DFT results

- Mg₃Ca₂Li in P6₃/mmc: DFT-r2SCAN intrinsic resistivity at 300 K 11.8 uOhm cm
- Cs3Sn2Br9 in Pnma: r2SCAN+rVV10 ΔH_f -1.40 eV atom⁻¹
- ZnSrGe₂O₆ in C2/m: DFT-HSE06 calculated min. direct gap 4.90 eV, crystal density 5.05 g cm⁻³
- TbSiBO₅ in P3₁: DFT-r2SCAN ion-clamped dielectric constant 3.22, lowest optical phonon frequency 83 cm-1, frequency of the highest optical mode at the Γ point (LO–TO splitting included) 1169 cm-1, width of the negative-permittivity region between 770 and 1250 cm⁻¹ 79 cm-1
- Pb₂Cs₂O₃ in R-3m: r2SCAN+rVV10 total magnetic moment per atom 0.00 Bohr magnetons per atom
- K2ZnO2 in I4/mmm: DFT-r2SCAN atomic volume 20.0 Å^3/atom
- Cu₂BaNaSb₂ in P-3m1: DFT-r2SCAN total magnetic moment per atom 0.00 Bohr magnetons per atom
- Fe₂MgP₂ in I4/mmm: DFT-r2SCAN atomic volume 12.8 Å^3/atom
- Ti4Mo3Zn in R-3m: DFT-r2SCAN maximum local magnetic moment 0.79 Bohr magnetons, saturation magnetisation μ_0M_s 0.33 T, absolute DOS spin polarization at E_F 0.0 %, E(lowest non-FM order) − E(FM) 8 meV per magnetic atom
- Ga₃ZnAs₄ in P-43m: DFT-r2SCAN atomic volume 22.6 Å^3/atom
- GaS in C2/m: r2SCAN+rVV10 calculated bandgap 2.21 eV [measured: GaS (P63/mmc): band gap = 2.5 eV]
- BiBaKSb₂ in Imm2: r2SCAN+rVV10 total magnetic moment per atom 0.00 Bohr magnetons per atom